{"formula": "AlLa₃MgO₈Sr", "sg": "No. 38", "xc": "r²SCAN", "ΔH_f [eV/atom]": -3.46}